Calculated properties

[HISS] an O vacancy with added 2 H near the interface of SiO2 on the polar faces of GaN, 0.7 Å into the amorphous SiO2 from interface 1, the Ga face, (0001), of GaN against SiO2 (remark: one site in one model; not checked against measurements): binding energy (positive if bound) relative to 2 free H atoms (charge +2 before and after) = 6.14 eV, binding energy (positive if bound) relative to 2 free H atoms (charge +1 before and after) = 5.73 eV, binding energy (positive if bound) relative to 2 free H atoms (charge 0 before and after) = 6.00 eV, binding energy (positive if bound) relative to 2 free H atoms (Fermi level at mid-gap of GaN) = 6.14 eV, binding energy (positive if bound) relative to 2 free H atoms (Fermi level at the CBM of GaN) = 5.82 eV
[HISS] O-vacancy–2H complex near the interface of an orthorhombic Hf0.5Zr0.5O2(100) layer on amorphous SiO2, 0.6 Å into the amorphous SiO2 from interface 1 (remark: one site in one model; includes a wider rearrangement of the stack; the passivant doesn't stay bonded at the defect; not checked against measurements): binding energy (positive if bound) relative to 2 free H atoms (Fermi level at the VBM of orthorhombic Hf0.5Zr0.5O2) = 11.75 eV, binding energy (positive if bound) relative to 2 free H atoms (Fermi level at mid-gap of orthorhombic Hf0.5Zr0.5O2) = 5.31 eV
[r2SCAN] O vacancy with 2 added H atoms near the amorphous HfO2/amorphous SiO2 interface, 2.0 Å into the amorphous HfO2 from interface 1 (remark: one site in one model; the defect moves or rebonds away from this site; a lower structure may be missing; not checked against measurements): binding energy (positive if bound) relative to 2 free H atoms (charge +2 before and after) = 4.76 eV, binding energy (positive if bound) relative to 2 free H atoms (Fermi level at mid-gap of amorphous HfO2) = 4.76 eV
[HISS] an O vacancy with added 2 H near the interface of amorphous SiO2 on amorphous InGaZnO4, 3.1 Å into the amorphous InGaZnO4 from interface 2 (remark: one site in one model; not checked against measurements): binding energy (positive if bound) relative to 2 free H atoms (Fermi level at the CBM of amorphous InGaZnO4) = 4.50 eV
[HSE06] Si vacancy with added 2 H near the interface of nitrided SiO2 on 4H-SiC(11-20), 2.2 Å into the 4H-SiC from interface 1 (remark: one site in one model; a nearby site is lower; a lower state of another sort isn't counted; not checked against measurements): binding energy (positive if bound) relative to 2 free H atoms (Fermi level at the CBM of 4H-SiC) = 8.43 eV
[HISS] V_N–2H complex near the interface of Si3N4 on the polar GaN faces, 1.5 Å into the amorphous Si3N4 from interface 1, the Ga face, (0001), of GaN against Si3N4 (remark: one site in one model; the defect moves or rebonds away from this site; the passivant doesn't stay bonded at the defect; not checked against measurements): binding energy (positive if bound) relative to 2 free H atoms (Fermi level at the VBM of GaN) = 8.77 eV
[HISS] an O vacancy with added 2 H near the interface of amorphous ZrO2 on amorphous Al2O3, 0.1 Å into the amorphous Al2O3 from interface 1 (remark: one site in one model; the defect moves or rebonds away from this site; a lower structure may be missing; the passivant doesn't stay bonded at the defect; its depth differs with its charge; not checked against measurements): binding energy (positive if bound) relative to 2 free H atoms (Fermi level at the VBM of amorphous ZrO2) = 11.22 eV, binding energy (positive if bound) relative to 2 free H atoms (Fermi level at mid-gap of amorphous ZrO2) = 5.37 eV
[r²SCAN+rVV10] near-interface O vacancy complexed with 2 H atoms at a-HfO2/monolayer WS2, 1.1 Å into the amorphous HfO2 from interface 1 (remark: one site in one model; the defect moves or rebonds away from this site; a lower structure may be missing; not checked against measurements): binding energy (positive if bound) relative to 2 free H atoms (charge +2 before and after) = 4.60 eV, binding energy (positive if bound) relative to 2 free H atoms (Fermi level at the CBM of monolayer WS2) = 4.60 eV